Simulation summary

Within r2SCAN molecular dynamics, the recoil ejection of F from the surface of fluorinated rutile SnO2(110), with 4.7 terminal F and 4.7 bridging F per nm² (kick along the outward normal to the F atom, which has 1 F-Sn bond to the surface and is outermost, 1.29 nm² cell at 0 K, one trajectory after a recoil of 4.687 eV) is found to have a spin moment inside the atomic spheres of the fluorine at 8.31 fs of 0.00 Bohr magnetons, a spin moment inside the atomic spheres of the fluorine at 19.38 fs of 0.00 Bohr magnetons, a spin moment inside the atomic spheres of the fluorine at 35.59 fs of 0.52 Bohr magnetons and a spin moment inside the atomic spheres of the fluorine at 56.59 fs of 0.68 Bohr magnetons.